Relaxed structures from a DFT study of S on O's site near the interface of amorphous Al2O3 on monolayer MoS2

They can include metastable forms and reference structures, such as a clean host or a free molecule. Learned potentials proposed many of the starting structures, and made any amorphous part.

A periodic cell (Al60H8Mo16O93S33), relaxed in r2SCAN+rVV10:
210
Lattice="12.6898 0 0 0 10.9897 0 0 0 19.6064" pbc="T T T"
S 3.532 1.772 1.5
S 6.693 1.771 1.492
S 9.866 1.769 1.497
S 1.927 4.508 1.519
S 5.105 4.515 1.494
S 8.275 4.518 1.484
S 11.461 4.517 1.483
S 0.36 7.27 1.469
S 3.533 7.257 1.492
S 6.69 7.266 1.498
S 9.854 7.279 1.481
S 1.963 10.005 1.514
S 5.114 10.009 1.502
S 8.276 10.011 1.495
S 11.425 10.014 1.509
S 0.324 1.781 1.568
Mo 8.275 0.854 3.05
Mo 9.867 3.614 3.043
Mo 8.28 6.348 3.043
Mo 1.94 6.352 3.045
Mo 11.453 6.362 3.02
Mo 0.338 9.094 3.038
Mo 11.441 0.846 3.073
Mo 1.945 0.859 3.058
Mo 5.113 0.854 3.056
Mo 0.342 3.619 3.087
Mo 3.525 3.6 3.063
Mo 6.694 3.602 3.052
Mo 5.111 6.341 3.057
Mo 3.539 9.081 3.06
Mo 6.7 9.096 3.06
Mo 9.859 9.1 3.062
S 0.35 1.771 4.63
S 3.531 1.764 4.611
S 6.696 1.772 4.615
S 9.857 1.785 4.601
S 1.941 4.532 4.625
S 5.114 4.511 4.619
S 8.282 4.52 4.608
S 11.436 4.564 4.587
S 0.346 7.266 4.592
S 3.524 7.253 4.617
S 6.7 7.259 4.614
S 9.872 7.262 4.598
S 1.927 9.994 4.574
S 5.114 10.013 4.62
S 8.279 10.018 4.622
S 11.452 10.002 4.62
H 2.019 10.655 6.601
H 8.473 6.935 6.816
H 9.023 1.833 6.976
O 11.66 3.37 7.082
H 3.248 2.297 7.352
O 2.28 2.626 7.386
O 2.336 10.909 7.482
O 11.712 6.617 7.617
O 10.614 9.15 7.685
O 12.394 0.612 7.786
O 9.483 1.667 7.802
O 4.774 2.037 7.782
O 8.613 6.884 7.772
Al 12.035 4.864 7.853
O 0.82 8.884 7.862
O 6.731 4.556 8.026
O 3.965 4.817 8.044
O 1.107 5.324 7.987
Al 11.296 2.025 8.11
Al 12.07 9.874 8.215
Al 1.346 1.303 8.252
Al 0.797 7.125 8.278
O 2.796 7.557 8.32
Al 10.304 7.567 8.263
Al 5.343 3.596 8.399
Al 2.327 4.124 8.365
O 4.618 9.882 8.424
Al 2.58 9.363 8.463
Al 7.216 6.064 8.646
O 5.704 7.133 8.597
Al 5.252 0.601 8.679
Al 4.052 6.425 8.761
O 6.919 1.054 9.121
O 0.446 2.634 9.279
Al 8.685 1.371 9.41
Al 5.576 8.72 9.383
O 2.365 1.111 9.696
O 10.733 1.741 9.828
S 10.93 4.672 9.752
O 0.293 7.282 9.989
O 10.148 7.421 10.007
O 12.117 9.905 10.024
O 2.7 3.827 10.065
O 5.323 3.387 10.199
O 2.213 9.652 10.233
O 9.336 10.875 10.172
O 6.909 9.301 10.31
O 7.653 6.19 10.359
O 4.902 0.553 10.479
O 3.783 6.15 10.519
Al 1.732 2.494 10.61
O 8.079 2.493 10.683
Al 11.091 0.145 10.799
Al 11.828 2.827 10.791
Al 3.185 0.151 10.939
Al 6.271 1.885 10.867
Al 11.546 6.584 10.907
O 4.659 8.563 10.886
Al 0.654 8.815 10.879
Al 4.069 4.444 11.105
Al 8.229 10.045 11.181
O 12.509 1.112 11.446
Al 8.946 7.147 11.395
Al 3.465 7.53 11.638
O 0.605 3.261 11.826
Al 6.885 5.57 11.812
Al 5.648 9.908 11.772
O 7.047 0.147 12.033
O 9.141 8.808 12.006
O 2.608 1.65 12.113
Al 8.875 3.054 12.117
O 1.798 7.929 12.14
O 10.633 3.298 12.205
O 10.232 6.207 12.201
O 12.034 8.293 12.246
O 5.358 4.945 12.32
O 12.598 5.68 12.261
O 3.946 10.357 12.418
O 10.62 10.76 12.537
O 5.875 2.255 12.636
O 2.935 4.336 12.613
O 7.747 4.268 12.703
O 7.739 6.756 12.802
Al 0.757 1.565 12.889
Al 1.053 4.422 13.099
Al 10.975 4.855 13.096
Al 0.528 7.125 13.147
Al 10.606 9.067 13.128
O 6.224 8.985 13.212
O 8.797 1.731 13.252
O 4.049 7.099 13.312
Al 7.073 1.199 13.649
Al 3.243 2.67 13.611
O 1.409 0.004 13.712
Al 10.344 1.043 13.703
Al 6.112 3.776 13.711
Al 3.15 10.779 13.866
Al 3.46 5.548 14.007
O 12.038 1.51 14.119
O 1.515 2.835 14.14
Al 8.146 5.674 14.141
O 1.637 5.851 14.123
Al 4.941 8.345 14.192
O 12.232 4.331 14.326
O 9.667 4.734 14.338
O 4.358 3.848 14.5
O 9.505 8.566 14.558
O 3.75 1.245 14.659
O 12.188 7.13 14.665
O 6.587 5.198 14.839
Al 7.512 9.096 14.785
O 11.749 9.691 14.834
O 6.968 10.854 14.838
O 6.869 2.568 14.852
O 3.667 9.447 14.922
Al 0.262 10.941 15.05
O 9.837 0.397 15.229
Al 12.63 2.807 15.402
O 6.055 8.198 15.528
Al 0.083 5.62 15.684
O 3.706 5.852 15.808
O 8.485 6.505 15.774
Al 10.12 7.124 15.822
Al 12.589 8.347 15.976
Al 9.939 4.321 16.064
Al 10.059 9.776 16.061
O 0.552 1.257 16.245
O 1.171 9.616 16.175
O 10.845 2.797 16.257
Al 4.448 4.302 16.276
Al 4.115 1.392 16.411
O 11.036 5.666 16.407
O 0.71 4.094 16.498
Al 2.904 9.488 16.508
O 8.28 9.584 16.463
Al 7.049 2.708 16.615
Al 7.119 5.459 16.63
O 1.016 6.973 16.635
Al 9.888 1.372 16.694
Al 7.097 10.967 16.678
O 3.386 2.964 16.817
O 8.369 4.08 16.815
O 10.964 8.341 16.786
O 5.763 1.269 16.912
O 5.933 4.043 17.084
Al 2.691 6.58 17.108
O 3.047 0.153 17.209
O 8.196 1.396 17.157
Al 5.603 8.037 17.221
O 3.672 8.114 17.332
O 10.61 10.961 17.499
Al 2.011 3.776 17.624
Al 1.394 0.738 17.672
O 6.347 6.605 17.71
O 5.986 9.744 17.726
H 11.391 10.834 18.072
O 2.709 5.236 18.184
H 5.455 10.188 18.398
O 1.555 2.313 18.554
O 0.36 10.795 18.688
H 0.546 9.91 19.001
H 1.007 2.322 19.364

A periodic cell (Al60H8Mo16O93S33, charge +1, net moment 1 μB), relaxed in r2SCAN+rVV10:
210
Lattice="12.6898 0 0 0 10.9897 0 0 0 19.6064" pbc="T T T"
S 3.568 1.834 1.504
S 6.729 1.834 1.5
S 9.899 1.832 1.508
S 1.964 4.574 1.51
S 5.146 4.579 1.497
S 8.312 4.582 1.493
S 11.492 4.583 1.492
S 0.391 7.337 1.477
S 3.573 7.322 1.494
S 6.729 7.33 1.505
S 9.889 7.343 1.492
S 1.998 10.072 1.522
S 5.153 10.074 1.508
S 8.312 10.075 1.506
S 11.455 10.078 1.523
S 0.352 1.838 1.58
Mo 1.976 6.418 3.046
Mo 11.49 6.427 3.031
Mo 0.373 9.158 3.048
Mo 1.981 0.925 3.065
Mo 5.147 0.919 3.063
Mo 8.309 0.917 3.06
Mo 11.472 0.909 3.087
Mo 0.379 3.684 3.086
Mo 3.563 3.664 3.061
Mo 6.731 3.666 3.059
Mo 9.901 3.678 3.054
Mo 5.148 6.404 3.062
Mo 8.316 6.41 3.053
Mo 3.576 9.146 3.063
Mo 6.735 9.16 3.069
Mo 9.892 9.162 3.074
S 0.385 1.837 4.635
S 3.566 1.833 4.615
S 6.729 1.837 4.623
S 9.89 1.85 4.612
S 1.98 4.597 4.621
S 5.147 4.574 4.621
S 8.316 4.582 4.617
S 11.478 4.628 4.594
S 0.387 7.33 4.598
S 3.56 7.316 4.619
S 6.734 7.322 4.622
S 9.906 7.324 4.609
S 1.967 10.059 4.581
S 5.148 10.077 4.626
S 8.312 10.08 4.633
S 11.487 10.063 4.634
H 2.034 10.725 6.602
H 8.396 7.046 6.828
H 8.963 1.712 6.954
O 11.621 3.379 7.131
H 3.199 2.32 7.365
O 2.232 2.658 7.409
O 2.308 10.958 7.504
O 11.735 6.65 7.565
O 12.359 0.634 7.832
O 9.433 1.618 7.787
O 4.738 2.076 7.786
Al 12.029 4.903 7.804
O 8.598 6.916 7.767
O 10.592 9.166 7.751
O 0.815 8.911 7.873
O 6.73 4.573 8.015
O 3.963 4.852 8.029
O 1.089 5.339 7.998
Al 11.211 2.005 8.085
Al 10.311 7.547 8.203
Al 12.066 9.884 8.243
Al 1.303 1.343 8.28
Al 0.823 7.151 8.271
O 2.788 7.578 8.317
Al 5.336 3.626 8.39
Al 2.337 4.164 8.359
O 4.6 9.909 8.414
Al 2.587 9.398 8.453
Al 7.204 6.077 8.643
O 5.708 7.159 8.582
Al 5.226 0.635 8.664
Al 4.058 6.454 8.757
O 6.895 1.066 9.101
Al 8.642 1.376 9.41
O 0.399 2.704 9.358
Al 5.582 8.752 9.36
S 10.714 4.774 9.629
O 2.308 1.14 9.719
O 10.684 1.822 9.818
O 10.194 7.233 9.963
O 0.31 7.288 9.985
O 2.708 3.858 10.053
O 12.107 9.9 10.054
O 5.335 3.439 10.2
O 2.22 9.675 10.225
O 9.334 10.897 10.179
O 6.923 9.305 10.292
O 7.636 6.169 10.368
O 4.875 0.619 10.457
O 3.796 6.163 10.514
Al 1.753 2.545 10.636
O 8.052 2.491 10.686
Al 11.058 0.128 10.822
Al 11.845 2.768 10.828
Al 3.183 0.18 10.94
Al 6.239 1.916 10.863
O 4.672 8.578 10.86
Al 0.69 8.828 10.873
Al 11.627 6.673 11.027
Al 4.07 4.456 11.109
Al 8.241 10.023 11.179
Al 8.929 7.071 11.411
O 12.435 1.106 11.479
Al 3.481 7.553 11.622
Al 6.857 5.542 11.829
Al 5.663 9.875 11.794
O 0.596 3.244 11.858
O 9.197 8.745 11.912
O 7.059 0.108 12.05
O 2.587 1.637 12.118
Al 8.87 3.049 12.112
O 10.63 3.353 12.126
O 1.812 7.955 12.134
O 10.26 6.186 12.202
O 12.032 8.226 12.222
O 12.636 5.664 12.256
O 5.325 4.946 12.372
O 3.961 10.357 12.395
O 5.874 2.241 12.642
O 2.948 4.274 12.598
O 10.587 10.704 12.55
O 7.732 4.247 12.7
O 7.751 6.723 12.804
Al 0.754 1.543 12.9
Al 1.085 4.396 13.13
Al 10.988 4.838 13.111
Al 10.611 9.013 13.137
O 8.824 1.721 13.239
Al 0.613 7.087 13.172
O 6.235 8.944 13.22
O 4.068 7.103 13.259
Al 7.085 1.176 13.65
Al 3.249 2.646 13.644
Al 10.337 0.987 13.724
O 1.401 10.962 13.695
Al 6.084 3.743 13.765
Al 3.149 10.736 13.847
Al 3.562 5.512 13.953
O 12.023 1.489 14.117
Al 8.14 5.633 14.147
O 1.712 5.828 14.09
O 1.511 2.805 14.16
Al 4.95 8.296 14.206
O 12.245 4.322 14.334
O 9.665 4.695 14.33
O 9.491 8.521 14.542
O 3.761 1.193 14.635
O 4.331 3.827 14.554
O 12.258 7.102 14.661
O 6.587 5.17 14.831
Al 7.51 9.071 14.795
O 11.734 9.659 14.819
O 6.986 10.828 14.841
O 6.88 2.53 14.857
O 3.668 9.406 14.904
Al 0.268 10.893 15.049
O 9.821 0.372 15.247
Al 12.609 2.769 15.411
O 6.065 8.18 15.542
Al 0.049 5.589 15.719
O 3.817 5.949 15.704
O 8.456 6.463 15.785
Al 10.06 7.111 15.871
Al 12.593 8.305 15.98
Al 9.904 4.294 16.069
O 1.18 9.56 16.126
Al 10.065 9.76 16.07
O 0.543 1.214 16.246
O 10.829 2.778 16.26
Al 4.127 1.338 16.382
Al 4.312 4.352 16.435
O 11.004 5.652 16.399
O 0.671 4.062 16.529
Al 2.908 9.461 16.494
O 8.292 9.545 16.467
Al 7.013 2.675 16.626
Al 7.068 5.413 16.627
Al 9.877 1.349 16.714
O 1.026 6.907 16.668
Al 7.106 10.935 16.689
O 3.336 2.853 16.774
O 8.334 4.048 16.819
O 10.965 8.315 16.782
O 5.764 1.224 16.91
Al 2.745 6.575 16.99
O 5.879 4.008 17.067
O 3.047 0.11 17.195
O 8.187 1.37 17.174
Al 5.607 8.012 17.232
O 3.674 8.101 17.332
O 10.616 10.934 17.499
Al 2.002 3.681 17.583
Al 1.407 0.707 17.671
O 6.319 6.565 17.718
O 6.004 9.713 17.742
O 2.979 5.086 17.883
H 11.396 10.788 18.073
H 5.475 10.161 18.413
O 1.551 2.275 18.57
O 0.36 10.727 18.63
H 0.609 9.96 19.146
H 0.976 2.283 19.365

A periodic cell (Al60H8Mo16O93S33, charge +2), relaxed in r2SCAN+rVV10:
210
Lattice="12.6898 0 0 0 10.9897 0 0 0 19.6064" pbc="T T T"
S 6.773 2.049 1.509
S 9.938 2.046 1.522
S 3.608 2.052 1.509
S 2.003 4.784 1.518
S 5.188 4.793 1.506
S 8.355 4.795 1.509
S 11.531 4.796 1.509
S 0.43 7.548 1.489
S 3.615 7.532 1.502
S 6.772 7.543 1.52
S 9.929 7.555 1.512
S 2.037 10.29 1.528
S 5.199 10.286 1.514
S 8.353 10.287 1.525
S 11.489 10.293 1.542
S 0.386 2.052 1.597
Mo 11.531 6.639 3.049
Mo 2.023 1.14 3.072
Mo 5.189 1.133 3.067
Mo 8.349 1.134 3.075
Mo 11.507 1.122 3.103
Mo 0.42 3.897 3.098
Mo 3.604 3.879 3.069
Mo 6.771 3.878 3.071
Mo 9.942 3.888 3.072
Mo 2.018 6.629 3.055
Mo 5.189 6.616 3.073
Mo 8.356 6.621 3.07
Mo 0.413 9.37 3.059
Mo 3.619 9.359 3.066
Mo 6.774 9.373 3.084
Mo 9.931 9.373 3.094
S 0.429 2.045 4.644
S 3.609 2.046 4.621
S 6.764 2.05 4.634
S 9.928 2.063 4.63
S 2.023 4.808 4.632
S 5.187 4.787 4.631
S 8.354 4.792 4.633
S 11.521 4.838 4.609
S 0.432 7.543 4.608
S 3.6 7.533 4.626
S 6.773 7.534 4.637
S 9.947 7.532 4.63
S 2.012 10.274 4.58
S 5.184 10.293 4.633
S 8.35 10.297 4.649
S 11.529 10.274 4.65
H 2.069 10.763 6.606
H 8.261 7.167 6.848
H 9.04 0.764 7.016
O 11.606 3.373 7.061
H 3.158 2.275 7.366
O 2.204 2.625 7.428
O 11.775 6.632 7.473
O 2.266 10.953 7.54
O 9.408 1.338 7.693
Al 12.014 4.881 7.743
O 8.565 6.935 7.741
O 4.749 2.05 7.789
O 12.285 0.622 7.922
Al 11.092 1.989 7.929
O 0.806 8.888 7.902
O 10.564 9.14 7.881
O 6.74 4.548 8.039
O 3.96 4.826 8.015
O 1.067 5.3 8.008
Al 10.321 7.474 8.049
Al 0.846 7.118 8.25
Al 1.242 1.341 8.311
Al 2.335 4.142 8.348
O 2.787 7.547 8.3
Al 12.066 9.855 8.299
Al 5.336 3.604 8.38
Al 2.6 9.38 8.437
O 4.61 9.89 8.407
O 5.714 7.135 8.569
Al 5.27 0.618 8.653
Al 7.201 6.056 8.655
Al 4.067 6.427 8.741
O 6.941 1.066 9.12
Al 5.61 8.736 9.336
Al 8.699 1.506 9.401
O 0.372 2.724 9.384
S 10.407 4.968 9.487
O 10.457 2.396 9.552
O 2.22 1.095 9.757
O 10.307 6.793 9.773
O 2.7 3.837 10.042
O 0.331 7.212 9.98
O 12.156 9.777 10.117
O 5.331 3.437 10.199
O 6.993 9.3 10.192
O 2.275 9.614 10.222
O 9.459 0.08 10.284
O 4.871 0.632 10.43
O 7.62 6.151 10.401
O 3.82 6.128 10.503
Al 1.734 2.546 10.639
O 8.005 2.517 10.716
Al 6.232 1.917 10.844
Al 11.758 2.734 10.754
Al 3.196 0.165 10.926
O 4.754 8.526 10.867
Al 0.787 8.734 10.869
Al 11.072 10.814 11.011
Al 4.054 4.415 11.104
Al 11.693 6.658 11.084
Al 8.286 10.027 11.093
O 12.19 1.095 11.434
Al 8.86 7.005 11.494
Al 3.54 7.508 11.62
O 9.287 8.68 11.713
Al 5.696 9.818 11.823
O 0.535 3.143 11.866
Al 6.818 5.478 11.851
O 10.594 3.414 12.042
O 7.104 0.012 12.056
O 2.546 1.574 12.113
Al 8.86 3.024 12.132
O 1.857 7.878 12.13
O 12.645 5.593 12.241
O 10.278 6.201 12.188
O 12.078 8.149 12.236
O 5.287 4.886 12.402
O 3.98 10.32 12.371
O 5.893 2.163 12.635
O 2.927 4.178 12.58
O 7.704 4.204 12.734
O 10.58 10.519 12.684
O 7.722 6.666 12.847
Al 0.677 1.484 12.857
Al 1.07 4.306 13.136
Al 10.976 4.813 13.109
O 8.856 1.662 13.224
Al 0.677 6.997 13.194
Al 10.664 8.844 13.239
O 6.242 8.867 13.236
O 4.087 7.035 13.257
Al 7.104 1.099 13.643
Al 3.207 2.56 13.644
O 1.343 10.873 13.613
Al 10.312 0.878 13.768
Al 6.064 3.649 13.783
Al 3.11 10.655 13.807
Al 3.591 5.423 13.932
O 11.986 1.416 14.094
O 1.737 5.743 14.063
O 1.469 2.723 14.153
Al 8.093 5.556 14.19
Al 4.947 8.226 14.22
O 12.224 4.261 14.327
O 9.649 4.66 14.322
O 4.311 3.724 14.545
O 9.454 8.372 14.525
O 3.709 1.102 14.619
O 12.275 7.021 14.647
Al 7.499 8.99 14.803
O 11.701 9.553 14.844
O 7.005 10.751 14.839
O 6.893 2.445 14.855
O 6.54 5.085 14.854
O 3.654 9.336 14.871
Al 0.265 10.779 15.022
O 9.803 0.289 15.291
Al 12.586 2.677 15.402
O 6.055 8.111 15.558
Al 0.006 5.5 15.739
O 3.81 5.858 15.689
O 8.401 6.368 15.832
Al 9.99 7.03 15.932
Al 12.582 8.203 15.996
O 1.184 9.446 16.043
Al 9.875 4.211 16.064
Al 10.058 9.692 16.131
O 0.518 1.103 16.218
O 10.804 2.696 16.249
Al 4.1 1.243 16.364
Al 4.284 4.261 16.439
O 10.967 5.578 16.403
O 0.637 3.967 16.525
Al 2.897 9.374 16.468
O 8.288 9.445 16.471
Al 6.989 2.576 16.63
Al 7.024 5.312 16.66
O 1 6.804 16.676
Al 7.09 10.843 16.695
Al 9.857 1.277 16.753
O 3.307 2.757 16.753
O 8.309 3.952 16.814
O 10.943 8.226 16.795
O 5.74 1.127 16.881
Al 2.731 6.483 16.973
O 5.85 3.902 17.075
O 3.022 0.018 17.172
O 8.161 1.278 17.197
Al 5.584 7.927 17.247
O 3.654 8.013 17.307
O 10.593 10.858 17.544
Al 1.979 3.583 17.568
Al 1.385 0.613 17.654
O 6.267 6.468 17.736
O 5.996 9.625 17.755
O 2.964 4.986 17.856
H 11.391 10.699 18.094
H 5.493 10.073 18.446
O 0.353 10.543 18.528
O 1.525 2.173 18.551
H 0.606 9.991 19.27
H 0.967 2.208 19.361

A periodic cell (Al60H8Mo16O93S33, charge +3, net moment 1 μB), relaxed in r2SCAN+rVV10:
210
Lattice="12.6898 0 0 0 10.9897 0 0 0 19.6064" pbc="T T T"
S 10.03 1.648 1.534
S 3.691 1.651 1.528
S 6.859 1.651 1.53
S 2.101 4.392 1.547
S 5.275 4.396 1.524
S 8.444 4.398 1.522
S 11.627 4.399 1.52
S 3.701 7.139 1.517
S 6.86 7.146 1.529
S 0.523 7.151 1.505
S 10.023 7.158 1.52
S 2.117 9.889 1.536
S 5.279 9.892 1.533
S 8.444 9.894 1.53
S 11.591 9.891 1.546
S 0.491 1.65 1.605
Mo 2.11 0.734 3.09
Mo 5.273 0.736 3.087
Mo 8.44 0.734 3.085
Mo 11.605 0.723 3.105
Mo 0.515 3.499 3.111
Mo 3.693 3.482 3.089
Mo 6.861 3.485 3.083
Mo 10.033 3.493 3.078
Mo 2.108 6.234 3.07
Mo 5.277 6.223 3.082
Mo 8.446 6.227 3.076
Mo 11.621 6.244 3.058
Mo 0.505 8.975 3.07
Mo 3.701 8.963 3.081
Mo 6.864 8.978 3.086
Mo 10.023 8.979 3.095
S 3.693 1.648 4.636
S 6.858 1.655 4.643
S 10.027 1.663 4.629
S 2.114 4.419 4.641
S 5.28 4.396 4.641
S 8.448 4.401 4.637
S 11.614 4.436 4.607
S 0.518 7.147 4.619
S 3.693 7.136 4.636
S 6.863 7.142 4.638
S 10.036 7.143 4.627
S 2.1 9.868 4.604
S 5.277 9.891 4.64
S 8.441 9.895 4.65
S 11.619 9.879 4.649
S 0.514 1.651 4.651
H 1.981 10.767 6.594
H 8.342 7.097 6.809
H 8.843 1.654 6.955
O 11.383 3.486 7.249
H 3.172 2.363 7.353
O 2.198 2.707 7.395
O 2.256 0.02 7.491
O 11.662 6.617 7.651
O 8.553 6.978 7.748
O 10.584 9.198 7.686
O 12.312 0.691 7.803
O 9.344 1.574 7.77
O 4.689 2.136 7.762
O 0.788 8.946 7.847
Al 12.065 4.915 7.885
O 6.71 4.633 7.988
O 3.953 4.915 8.01
O 1.085 5.379 8.009
Al 11.094 1.982 8.066
Al 10.253 7.606 8.187
Al 12.043 9.922 8.215
Al 1.26 1.398 8.267
Al 2.353 4.207 8.346
Al 0.834 7.204 8.291
O 2.75 7.622 8.321
Al 5.32 3.68 8.368
Al 2.572 9.454 8.446
O 4.537 9.952 8.425
Al 5.159 0.688 8.649
Al 7.156 6.143 8.625
O 5.668 7.226 8.581
Al 4.031 6.509 8.761
O 6.832 1.091 9.068
O 0.357 2.799 9.334
Al 8.559 1.366 9.4
Al 5.539 8.808 9.385
S 10.418 4.789 9.592
O 2.247 1.19 9.711
O 10.643 1.842 9.798
O 10.15 7.305 9.94
O 2.693 3.912 10.041
O 0.277 7.344 9.982
O 12.07 9.934 10.024
O 5.307 3.498 10.175
O 2.189 9.733 10.215
O 9.288 10.912 10.167
O 7.596 6.235 10.346
O 6.884 9.344 10.321
O 4.82 0.699 10.436
O 3.758 6.216 10.513
Al 1.738 2.609 10.625
O 8.002 2.506 10.665
Al 11.007 0.137 10.816
Al 6.177 1.973 10.844
Al 11.841 2.736 10.796
Al 3.149 0.238 10.938
O 4.631 8.621 10.888
Al 0.679 8.894 10.864
Al 11.577 6.835 11.04
Al 4.045 4.515 11.107
Al 8.21 10.059 11.208
Al 8.868 7.142 11.395
O 12.402 1.118 11.459
Al 3.451 7.581 11.649
O 0.55 3.276 11.832
Al 6.825 5.595 11.804
Al 5.637 9.906 11.827
O 9.178 8.789 11.931
O 10.58 3.49 11.951
O 7.033 0.139 12.073
O 2.559 1.698 12.098
Al 8.824 3.091 12.076
O 10.211 6.218 12.116
O 1.776 8.002 12.133
O 12.581 5.722 12.206
O 11.991 8.292 12.203
O 5.304 4.99 12.34
O 3.942 10.433 12.402
O 10.534 10.753 12.54
O 5.847 2.283 12.621
O 2.896 4.345 12.595
O 7.696 4.292 12.671
O 7.716 6.768 12.789
Al 0.722 1.578 12.886
Al 1.028 4.435 13.105
Al 10.957 4.909 13.063
O 8.827 1.794 13.236
Al 0.561 7.135 13.155
O 6.192 8.972 13.245
Al 10.594 9.083 13.182
O 4.01 7.125 13.311
Al 7.058 1.222 13.645
Al 3.205 2.688 13.618
O 1.38 0.024 13.682
Al 10.302 1.006 13.742
Al 6.07 3.792 13.714
Al 3.128 10.795 13.86
Al 3.448 5.559 13.997
O 11.981 1.539 14.083
O 1.472 2.85 14.132
Al 8.094 5.685 14.137
O 1.621 5.875 14.086
Al 4.9 8.342 14.229
O 12.192 4.352 14.278
O 9.634 4.753 14.28
O 4.318 3.864 14.496
O 12.16 7.137 14.617
O 9.439 8.593 14.562
O 3.708 1.265 14.653
O 11.738 9.679 14.735
O 6.854 2.588 14.835
O 6.537 5.218 14.826
Al 7.458 9.112 14.816
O 6.955 10.878 14.844
O 3.617 9.455 14.912
Al 0.237 10.934 15.028
O 9.806 0.387 15.266
Al 12.577 2.815 15.388
O 6.01 8.214 15.561
Al 0.02 5.636 15.681
O 3.658 5.867 15.804
O 8.43 6.514 15.761
Al 10.047 7.15 15.834
Al 12.549 8.355 15.933
Al 9.887 4.337 16.025
Al 9.969 9.794 16.129
O 0.488 1.256 16.223
O 10.796 2.815 16.224
O 1.115 9.634 16.163
Al 4.399 4.318 16.279
Al 4.064 1.415 16.409
O 10.977 5.692 16.37
O 0.649 4.109 16.471
Al 2.856 9.505 16.504
O 8.214 9.588 16.504
Al 7.007 2.728 16.606
Al 7.066 5.476 16.632
O 0.962 6.988 16.605
Al 7.04 0.003 16.694
Al 9.846 1.401 16.716
O 3.329 2.986 16.809
O 8.325 4.099 16.787
O 10.931 8.373 16.758
O 5.716 1.297 16.899
O 5.889 4.061 17.074
Al 2.636 6.597 17.101
O 2.995 0.172 17.193
O 8.151 1.417 17.161
O 3.615 8.13 17.334
Al 5.552 8.057 17.253
O 10.557 10.985 17.538
Al 1.947 3.796 17.607
Al 1.339 0.75 17.656
O 6.307 6.623 17.727
O 5.922 9.776 17.74
H 11.336 10.866 18.113
O 2.626 5.259 18.186
H 5.355 10.24 18.366
O 1.485 2.331 18.532
O 0.374 10.794 18.734
H 0.48 9.847 18.834
H 0.978 2.334 19.363
